CoNi2B3 in C2/m, no. 12, P = 1.5 GPa by PET-OMat-S (machine-learned potential) => volume 7.9 Å³ per atom
ordered Sn0.125Si0.875 in Cm, no. 8 by PBEsol => volume 21.6 Å³ per atom
ordered Ba0.5Sr0.5ZrO3 in Pmm2, no. 25 by PBE => shear modulus (Hill average) 77.10 GPa, Young's modulus (Hill average) 195.6 GPa, Poisson's ratio (Hill average) 0.268, longitudinal speed of sound in a polycrystal 6.574 km/s, transverse speed of sound in a polycrystal 3.700 km/s
hexagonal Laves phase ScRu2, biaxially strained by +0.75% in the (10-10) plane by PET-OMat-S (machine-learned potential) => volume 16.5 Å³ per atom
cadmium bromide, free-standing 2D crystal by HSE06@PBE => calculated band gap 4.30 eV
Co2Ni2CuPd in P3m1, +1% uniaxial strain along [0001] by PBE => magnetic moment 0.83 μB per atom
Al4PNS3 in P-6m2, no. 187 by r2SCAN (remark: doubtful) => density of states within about 0.2 eV of the Fermi level 0.146 states/eV per atom
germanium monosulfide, free-standing 2D crystal by WC => hole mass (harmonic mean over directions) 0.200 m_e
lanthanum lutetium oxide in P3m1, no. 156 by r2SCAN (remark: doubtful) => electron effective mass 1.45 electron masses
GeSc2Se2Te2 in Imm2, no. 44, uniaxial strain ε = -3.6% along [001] by RPBE => electron effective mass 0.46 electron masses
MoSSe in P-6m2, no. 187 by HSE06 => calculated smallest direct gap 1.344 eV
Ba2CaTeO6 in Fm-3m, no. 225, P = 6 GPa by r2SCAN+SOC => electron effective mass 0.50 electron masses
SnGe in I-4m2, +1.2% uniaxial strain along [110] by PBE => lattice constant a 5.561 Å, lattice constant c 3.092 Å, density 6.647 g/cm³, mean distance to the nearest neighbour 2.886 Å, shortest distance from Sn to its first shell of neighbours 2.886 Å, longest distance from Sn to its first shell of neighbours 3.092 Å
CuAlTe2 in P3m1, -3% biaxial strain in the (0001) plane, other dimensions held by PBEsol => mean distance to the nearest neighbour 2.501 Å, shortest distance from Al to its first shell of neighbours 2.527 Å, longest distance from Al to its first shell of neighbours 2.663 Å
In2GaPAs2 in Cm, no. 8 by LDA => formation energy -0.25 eV per atom
Fe2Pt3Ni3 in P4mm, no. 99, biaxially strained by -2% in the (001) plane by EAM (force field) => volume 12.2 Å³ per atom